Calculated properties

- wurtzite aluminum nitride, Ga(Al)–Ca(Al) complex, charge +1, spin 1, about C1 symmetry, nucleus: Al with 4 N at 1.85 to 1.90 Å, 1.9 Å from the atom with the most spin: HSE06 (remark: the isotropic part lacks core polarization) isotropic ²⁷Al hyperfine coupling a -14.2 MHz, axial ²⁷Al hyperfine coupling b (A∥ = a + 2b) 0.43 MHz